DFT results

Crystal	System	Functional	Remark	Result
the gas-phase dissociative electron attachment e⁻ + SiHF2Br → SiHF2⁻ + Br	-	B2GP-PLYP-D3(BJ)//ωB97X-D3(BJ)	not checked against measurements	thermochemical reaction threshold ΔE(0 K) 2.55 eV
non-crystalline ZrO₂	one Ar atom, at one cell's bottleneck, in a ring of 5 Zr and 5 O atoms, centred 0.95 Å from the nearest atom of the undisturbed glass, closest contact Ar to O 2.41 Å, at the transition state	r²SCAN+rVV10	a learned potential made the glass; bonds of the glass change; a lower path may be missing	atoms-in-molecules (AIM) charge on argon -0.03 e; greatest distance moved by any atom of the glass 2.57 Å; deformation energy of the glass 3.48 eV; residual deformation energy of the host after guest removal 2.44 eV